Compound, Symmetry, System, Method, Remark, Result
regular O atom near the interface of SiO2 on 4H-SiC(1-100), -, "2.0 Å into the amorphous SiO2 from interface 1, total charge +1, reaction: among the atoms of H in a bond of the channel, a step that breaks C-H and forms O-H", HISS + transition-state theory with a kT/h prefactor, one path at one site in one model; a more direct path may be much lower; not checked against measurements, "lg(k_f/s⁻¹), ZPE-corrected, at 125 °C -8.8; lg(k_f/s⁻¹), ZPE-corrected, at 400 °C 0.3"
elementary step Ir(hfac)(CO)2* → Ir(hfac)(CO)* + CO* on O-precovered Ir(211) (7.7 O/nm²), -, "1.82 nm² cell, hfac: hexafluoroacetylacetonate", r²SCAN+rVV10//rev-vdW-DF2, "the same calculation in rev-vdW-DF2 missed its lab check on clean surfaces' barriers; the barrier may be far too high, as the path may not begin at the reactant's lowest pose", activation barrier relative to the adsorbed reactant 0.67 eV; transition-state energy referenced to the vapor-phase reactant -1.34 eV
zinc-blende Si0.5Ge0.5, "F-43m, cubic", "yttrium atom occupying a silicon lattice site (Y_{Si}), an ordered alloy, charge 0, spin 1/2, about Cs symmetry, nucleus: Ge with 3 Si at 2.37 to 2.39 Å and 1 Y at 2.82 Å, part of the defect and with the most spin", DD-PBE0 on HSE06 geometries, "sensitive to the k-mesh; rough, as it's sensitive to the k-mesh; the isotropic part lacks core polarization", isotropic ⁷³Ge hyperfine constant -82.4 MHz; ⁷³Ge anisotropic hf coupling A_aniso (A∥ = A_iso + 2A_aniso) -14.4 MHz
amorphous GaZnO_x (Ga/Zn = 1/5), -, "O atom (bonded to 4 Zn; 2.10 Å from the defect) at interstitial H (charge -1; as a hydroxyl; nearest metals Zn at 2.4 Å, Zn at 2.5 Å, Zn at 2.6 Å, Zn at 2.6 Å and Zn at 2.8 Å)", HSE06 on r²SCAN geometries, "such values missed their lab check; a learned potential made the glass; it may ionize in a larger cell; metals trap two of the electrons, and in HSE06 such forms are almost never as stable as charge +1; includes a lasting rearrangement of the glass", ¹⁷O quadrupolar coupling constant C_Q -1.21 MHz
lone W adatom at a square-microfaceted A step on Zr(0001), -, -, RPBE, "the same calculation in r2SCAN+rVV10 missed its lab check on barriers; the adatom is metastable, as it's lower once it enters or rearranges the surface; it may sink or react before it hops; the slab's magnetism may be an artefact", step-edge diffusion barrier (hopping along the step's foot) 0.884 eV
amorphous In-Ga-Zn-O (In:Ga:Zn = 1:4:1), -, "O atom (bonded to 2 In and 1 Ga; to 1 In and 2 Ga without the defect; 1.65 Å from the defect) at an O vacancy holding one H (charge +1; as H on metal; the missing O was bonded to 1 In and 2 Ga; nearest metals Ga at 2.0 Å, In at 2.1 Å, Ga at 2.2 Å, Ga at 3.1 Å and In at 3.6 Å)", DFT (r2SCAN), such values missed their lab check; a learned potential made the glass, ¹⁷O quadrupolar coupling constant C_Q 5.34 MHz; quadrupolar asymmetry 0.10
the aqueous cleavage of the V-O bond of VO(OH)2-OVO(OH)2 (a cluster model of V2O5) by HCl, -, "3 further explicit waters, etchant at 1 mol/L, its parts already together, a path on which the metal first binds the new group", PBE0-D3(BJ)/SMD//B3LYP-D4, "this method missed its lab check; the metal has fewer neighbors than in many solids, so may react far more easily than its film; the metal may hold too few waters; ωB97M-V's barriers on metals are below measured ones; forms with a further bridge, which can be much lower, were left out", Gibbs free energy barrier at 25 °C (largest rise from the reactants or any preceding minimum) 55.1 kJ mol⁻¹; base-10 logarithm of the per-bond Eyring rate in s⁻¹ at 25 °C and a pre-associated etchant concentration of 1 mol L⁻¹ 3.1
Ru2Al3, "I4/mmm, tetragonal", "vacancy-mediated titanium diffusion, Al-site substitutional–vacancy pair, vacancy also on the Al site", optB86b-vdW on r²SCAN geometries, "not checked against measurements; a lower, disordered structure isn't counted", "vacancy–solute binding energy, positive for attraction -0.02 eV"
TiN(001)/a-Ta2O5/TiN(001) stack with 5.2 extra O atoms per nm², -, "N atom (bonded to 1 C at 1.39 Å, 2 Ti at 1.99 to 2.27 Å and 1 Ta at 2.21 Å; bonded to the added C; 1.4 Å outside the electrode's outer plane) at C on O's site (in the electrode's outer plane) in a stack", LAK ΔSCF on r²SCAN geometries, atoms' shifts narrowly missed their lab check; one small model of the interface; includes a wider rearrangement of the stack; atoms move off their sites, ΔE_B(N 1s) relative to the same atom in the defect-free system 0.96 eV
fluorite calcium fluoride, -, "zinc atom occupying a calcium lattice site neighboring a missing calcium atom (Zn_{Ca}–V_{Ca}), most stable configuration on the diffusion path", DFT (r2SCAN), a rival form or path lies close; an unsure charge correction; not checked against measurements, "relaxation volume in charge state -2 with the Fermi level at the valence band maximum 9.8 Å^3; relaxation volume for q = -2, E_F at the CBM -11.7 Å^3"
substitutional Mg on the S site in freestanding 2H-WS2 monolayer, -, -, hybrid DFT (HSE06), "such sites, shapes and spins missed their lab check", "spin magnetic moment per supercell, charge state +2 0.0 μB; nearest-neighbor Mg–S distance in charge state +2 2.57 Å; Mg Bader charge, charge state +2 1.59 e; spin magnetic moment per supercell, charge state +1 1 μB; nearest-neighbor Mg–S distance in charge state +1 2.67 Å; Mg Bader charge, charge state +1 1.56 e"
inward transport of atomic sulfur at the ZrSi2 (021) facet terminated by silicon, -, "axes c < a < b, 1.6 S atoms/nm², from its most stable site up to 2.58 Å deep to that 2.58 to 5.16 Å deep", r²SCAN+rVV10 on rescaled rev-vdW-DF2 geometries, "not checked against measurements; metastable, as a structure with a displaced host atom lies over 1 eV lower; a lower route may have been missed; the saddle leads to a state with a displaced host atom; not the effective barrier, as the route passes a lower minimum that would trap the atom", "energy of the saddle point relative to the starting site, without zero-point energy 2.10 eV"
adsorbed silver cluster of 5 atoms on single-layer MoSe2, -, unreacted adsorbed state, r²SCAN+rVV10, this method missed its lab check; the program warned about an electronic state; the flat form isn't level, ΔE(upright or heaped − flat-lying) -0.02 eV
"slab model of the orthorhombic Pca21 Hf0.5Zr0.5O2 (010) surface (free-standing, 6 cation layers)", -, "P_s along c, interleaved Hf and Zr atomic layers, nothing adsorbed", LDA on r²SCAN+rVV10 geometries, not checked against measurements; it may have no barrier to the lower form; only metastable, surface formation energy (mean of both faces) 2.02 J/m2; E − E(bulk monoclinic P21/c) 602.7 meV per cation; magnitude of the vacuum-level offset between the two faces 0.00 eV
gas-phase reaction of Rh(hfac)(CO)2 with N2H4 giving Rh(NH2NH)(CO)2 and hexafluoroacetylacetone (enol form), -, "Hhfac: hexafluoroacetylacetone (enol), hfac: hexafluoroacetylacetonate", r²SCAN-D4 on a saddle from the learned potential OrbMol-v2, not checked against measurements; DFT didn't confirm this saddle, E_el(TS) − E_el(separated reactants) for singlet step 2 of 2 14.5 kJ mol⁻¹
"rearranged form of amorphous SiO2 with OH, then modified (added HF: 2.8 per nm²)", -, "recoil ejection of SiF2 from the surface, kick along the outward normal to the group SiF2 as a whole, which has 2 Si-O bonds to the surface and whose Si lies 3.09 Å below the highest atom, 1.45 nm² cell at 0 K", r²SCAN molecular dynamics, not checked against measurements; a learned potential made the glass, estimated outward kinetic energy of the ejected SiF2O after a recoil of 20.83 eV 0.05 eV; estimated outward kinetic energy of the ejected SiF2O after a recoil of 21.98 eV 1.09 eV; estimated outward kinetic energy of the ejected SiF2O after a recoil of 23.19 eV 2.52 eV